r2SCAN gives In2GaAsSb2 [P-4m2] a lattice constant a of 4.432 angstrom and a unit-cell parameter c of 18.83 angstrom.
r2SCAN predicts that Li substituting for Cu (LiCu) in Ru2NiCu [P4/mmm] (1 of 9 replaced) has a lattice constant a of 2.561 angstrom, a unit-cell parameter c of 7.546 angstrom, an average of the 12 shortest interatomic distances from the doping site of 2.623 angstrom and a lattice volume change on a per-atom basis of 0.023 %.
HSE06 gives Cr substituting for Ga in α-AgGaO2 [R-3m] (14.3% Cr) a lattice constant a of 3.004 angstrom, a unit-cell parameter c of 18.55 angstrom, an average of the 6 shortest interatomic distances from the doping site of 2.000 angstrom and a lattice volume change on a per-atom basis of 0.062 %.
r2SCAN predicts that In3Al3As2Sb4 [Cm] has a lattice constant a of 19.11 angstrom, a unit-cell edge length b of 4.383 angstrom and a unit-cell parameter c of 8.811 angstrom.